Formula; Case; Theory; Remark; Result
AlN (wurtzite), Mg content 16.7% and Zr content 16.7% of cation sites; (0001) film at +3% biaxial strain, one quasi-random Al32Mg8Zr8N48 cell; r2SCAN+rVV10; -; "mass per unit volume 3.626 g cm⁻³; effective polar phonon frequency for E ⊥ c 570 cm-1; effective polar-mode frequency along the c-axis 436 cm-1"
β-trisilicon tetranitride; As(Si), net spin 1 μB at charge -2 and 0 μB at charge -3; DD-r2SCAN; "it has rearranged away from the named sites; one charge is never the lowest (negative U)"; "ε(2-/3-) − Ev 5.42 eV; Ec − ε(2-/3-) 1.53 eV"
gas-phase dissociative ionization e⁻ + MnCpF → MnCp + F⁺ + 2 e⁻; -; PBE0-D3(BJ)//ωB97X-D3(BJ); not checked against measurements; thermochemical threshold at 0 K 22.75 eV
hydrogenated amorphous silicon carbonitride (a-SiCN:H, 39 at.% H, Si36N22C28H54 cell); reaction Si-N + H2 → Si-H + H-N of one molecule with one Si-N bond, at one 1.77 Å bond picked for a low product, with the attacked Si bonded to 1 H, 1 N and 2 C, and the leaving N to 1 H and 2 Si at angles of 114° and 121° to the bond; PBE0-D3(BJ) on r2SCAN+rVV10 geometries; "barely checked against measurements; the glass is a bond-switching model; probably about 0.2 eV too low, to judge by coupled cluster on molecules"; "TS energy (relative to the isolated molecule and bare glass) 2.09 eV; activation energy Ea from the lowest-energy pre-reaction state at the bond 2.21 eV"